## ordered In0.5Ga0.5P0.25Sb0.75(11-20) slab in R-3m, 7.9 Å thick layer
r2SCAN results
γ_surf: 0.35 J/m2

## Ni3In2Se2 shandite, tellurium replacing selenium (Te_Se), 1 out of 8
vdW-DF-C09 results
remark: doubtful: it includes the strain energy of another functional's geometry
ΔE_sub: 0.78 eV

## SrPtAl2Si(100) slab in I4mm, 8.4 Å thick layer
r2SCAN results
mean NN distance: 2.631 Å
slab thickness between the outermost nuclei: 6.452 Å
minimum interatomic distance: 2.460 Å

## Te2Se in P6_3mc, isolated sheet, 2-layer-thick film
HSE06+D3(BJ) results
remark: doubtful
ionization potential: 5.96 eV

## In2Al3P5 in C2, (100) surface, 13.3 Å film
HSEsol results
theoretical band gap: 1.70 eV

## Hf2WAl2Ga in C2/m
r2SCAN results
mean interatomic distance between aluminum and its 6 nearest neighbouring atoms: 2.631 Å
mean interatomic distance between gallium and its 6 nearest neighbouring atoms: 2.626 Å

## TiTaV2Ge2 in P4mm, Pb substituting for Ta, 1 in 4
HISS results
density of electronic states g(E) within roughly 0.4 eV on either side of the Fermi level: 0.339 states/eV per atom

## Cu3Si2 in R-3m
N12 results
remark: doubtful: it includes the strain energy of another functional's geometry
enthalpy of formation: -0.07 eV atom⁻¹